First-principles data

r2SCAN predicts that the F_O–La_Zr pair in baddeleyite (ZrO2) (charge 0, on the O site with 3 Zr at 2.05 to 2.16 Å, atom: Zr with 6 O at 2.06 to 2.18 Å and 1 F at 2.19 Å, 2.2 Å from the defect) has a net Bader charge on Zr in the ground state of 2.67 e and a change in Zr Bader charge relative to the perfect crystal of 0.01 e.

r2SCAN predicts that the Ga_Hf–Vac_O pair in ordered Hf0.5Zr0.5O2 in Pc (polar o-phase, (001) planes stacked Hf/Zr/Hf/Zr, q = -3, O site with 2 × d(Hf–O) of 2.04–2.14 Å and 1 × d(Zr–O) of 2.17 Å) has an atoms-in-molecules (AIM) charge of one zirconium atom 3.9 Å from the defect's center of 2.64 e and an atoms-in-molecules (AIM) charge of one hafnium atom 4.0 Å from the defect's center of 2.65 e.